| Compound | Symmetry | System | Functional | Remark | Result | experimental value |
|---|---|---|---|---|---|---|
| In2Ga2P3Sb | R3m | - | PET-OMAD-S (machine-learned potential) | - | volume 25 Å³ per atom | - |
| CaAg2 | Imma | +1.5% biaxial strain in the (010) plane | MACE-MPA-0 (machine-learned potential) | - | energy relative to the unstrained cell 3.172 meV/atom; mean in-plane stress, positive in tension 1.381 GPa | - |
| Sc2ZrZn6 | P6/mmm, hexagonal | - | r²SCAN | - | formation energy -0.4 eV per atom | - |
| HfRh2Al | Fm-3m, cubic | - | HSE06 | - | volume 15 Å³ per atom | - |
| Lu2Al2GaN5 | R-3m, rhombohedral | -1.2% [1-100] uniaxial strain | r2SCAN+D3(BJ)-ATM | - | mean electronic relative permittivity 7.063; long-wavelength refractive index (mean over directions) 2.658 | - |
| Na2ZnOTe | P4/mmm, tetragonal | - | PBEsol | without LO-TO splitting | highest zone-center phonon 451 cm⁻¹ | - |
| Ti5Cu | Cmmm, orthorhombic | - | PET-MAD-S 1.6 (machine-learned potential) | - | volume 16 Å³ per atom | - |
| ordered KNa0.5Li0.5ZnS2 | C222, orthorhombic | - | PBEsol | - | elastic Debye temperature 254.3 K | - |
| Sr2Pt3Ge | R-3m, rhombohedral | - | HSE06 | - | bulk modulus 109 GPa | - |
| In3Ga2Bi2 | C2/m, monoclinic | - | LDA | - | formation energy 0.1 eV per atom | - |
| KTlIn2Cl4 | P2/m | - | HSE06 | - | calculated band gap 2.7 eV | - |
| cotunnite HfO2 | Pnma | -1.2% biaxial strain in the (001) plane | r2SCAN+SOC | - | energy relative to the unstrained cell 4.179 meV/atom; mean in-plane stress, positive in tension -5.762 GPa | - |
| HgGa4Bi4Se | R3m, rhombohedral | - | PBEsol | - | bulk modulus 42 GPa | - |
| cinnabar-type HgSe | - | under biaxial strain of +3% in the (11-20) plane | r2SCAN+D3(BJ) | - | lattice constant a 4.397 Å; lattice constant c 10.10 Å; density 8.434 g/cm³; mean distance to the nearest neighbour 2.510 Å; shortest distance from Se to its first shell of neighbours 2.509 Å; longest distance from Se to its first shell of neighbours 2.513 Å | unstrained HgSe (tiemannite, F-43m): density 8.39 g/cm³ |
| W2IrRh | Cmmm, orthorhombic | - | r²SCAN | - | formation energy -0.2 eV per atom | - |
| CsRbK2BeAs2 | R3m, rhombohedral | - | HISS | - | electron effective mass 0.29 electron masses | - |
| Hf3V2In | Cmmm | - | HISS | - | magnetic moment 0.8 μB per atom | - |
| HfVSe4 | P2/m, monoclinic | - | PBEsol | - | density of states within about 0.2 eV of the Fermi level 0.487 states/eV per atom; spin polarisation near the Fermi level 75.36 %; largest spin moment on one atom 1.529 μB | - |
| RbLiTeCl6 | P312, trigonal | - | PBEsol+D3 | doubtful: it relaxed to a cell whose proportions differ from the given one's by over 8% | volume 28 Å³ per atom | - |
| trigonal GeSb4Te7 | - | +1.5% [11-20] uniaxial strain | rVV10 | - | lowest optical phonon at the zone centre (negative if imaginary) -34.75 cm⁻¹ | - |
| AgSnSb | F-43m, cubic | - | PET-OMat-S+D3(BJ) (machine-learned potential) | without LO-TO splitting | highest zone-center phonon 115 cm⁻¹ | - |
| TaMo2Ga | P4/mmm, tetragonal | - | PBEsol | without LO-TO splitting | highest zone-center phonon 235 cm⁻¹ | - |
| GaPOS3 | P1, triclinic | +2.4% strain along [001], no Poisson relaxation | r2SCAN+rVV10 | - | calculated band gap 3.3 eV | - |
| Be2Al2Si2P5N | P1, triclinic | - | M08-HX | - | calculated band gap 3.9 eV | - |
| NbIrNiZn | I-4m2, tetragonal | - | PBEsol | - | elastic constant C13 198.2 GPa; elastic constant C33 350.8 GPa; elastic constant C44 98.86 GPa; Drude plasma energy (mean over directions) 1.745 eV; Drude plasma energy (in the basal plane) 1.889 eV; resistivity times mean free path, ρλ (mean over directions) 58.08 10⁻¹⁶ Ω m² | - |
| CaAgCl3 | P-31m, trigonal | - | HSE06 | - | calculated smallest direct gap 4.854 eV | - |
| MgNi2Al | P63/mmc, hexagonal | - | rev-vdW-DF2 | - | formation energy -0.4 eV per atom | - |
| Te2AsPSe | C2/m, monoclinic | - | PET-OMAD-S+D3(BJ) (machine-learned potential) | doubtful: the cell and its end members may not have kept one structure | energy of mixing from Te2As2Se and Te2P2Se in the R-3m structure 11.99 meV/atom | - |
| La2CoGe | R3m, rhombohedral | - | HSE06 | - | lowest optical phonon at the zone centre (negative if imaginary) 71.92 cm⁻¹ | - |
| SrScSb | P4/nmm, tetragonal | - | HSEsol | - | density of states within about 0.2 eV of the Fermi level 0.568 states/eV per atom | - |
| ordered Cs0.5Rb2.5AuBr2 | C2/m, monoclinic | - | PBEsol | - | volume 41 Å³ per atom | - |
| Mg3ZnSi2 | Pn-3m | - | BEEF-vdW | - | longitudinal speed of sound in a polycrystal 6.370 km/s; transverse speed of sound in a polycrystal 3.791 km/s; elastic Debye temperature 456.9 K | - |